Simulation summary

GaAl2Te3 (space group C2/m) | HSE06 hybrid DFT | calculated E_gap 2.0 eV
AlInSi2Se4S2 (space group P1, no. 1) | HSE06 with spin-orbit coupling | calculated E_gap 3.2 eV
Zn3K2H8 (space group Pc, no. 7) | DD-r2SCANH with spin-orbit coupling | calculated E_gap 6.4 eV
Ni12Rh2O15 (space group C2/m) | r2SCAN+U | calculated E_gap 1.9 eV
KNbTeO6 (space group Ima2) | HSE06 hybrid DFT | calculated E_gap 4.2 eV
Sc2MgO4 (space group P4122, no. 91) | HSEsol | calculated E_gap 6.2 eV
SrZn4Se5 (space group P213) | r2SCAN meta-GGA | calculated E_gap 1.9 eV
Ga2La (space group P6/mmm, no. 191) | r2SCAN meta-GGA | calculated E_gap 0.0 eV; vs expt.: band gap 0 eV (a metal, no gap)
Ba3SiO5 (space group I4/mcm, no. 140) | HSE06 hybrid DFT | calculated E_gap 5.0 eV
Ni2V2O7 (space group C2/m) | HSE06 hybrid DFT | calculated E_gap 3.2 eV
Li2Mg3ZrO6 (space group C2/m) | HSE06 hybrid DFT | calculated E_gap 6.3 eV
Be4HgS5 (space group I-4, no. 82) | HSE06 with spin-orbit coupling | calculated E_gap 4.3 eV